DFT results

InGaZnO₄ quenched into the amorphous state at 270 K ps⁻¹, Ga atom (bonded to 4 O; 2.42 Å from the defect) at interstitial H (charge -1; as a hydroxyl; nearest metals Ga at 2.4 Å, In at 2.5 Å, Zn at 2.5 Å, In at 2.8 Å and In at 2.8 Å)
functional: DFT (r2SCAN)
remark: not checked against measurements; a learned potential made the glass; metals trap two of the electrons, and in HSE06 such forms are almost never as stable as charge +1; includes a lasting rearrangement of the glass; without the cell's charged background, about 0.2 eV higher per unit of positive charge; with the core hole its sign may differ
initial-state Ga 1s binding-energy shift (relative to its element's mean in the defect-free film): 0.05 eV
initial-state Ga 1s binding-energy shift (relative to the same atom without the defect): -0.18 eV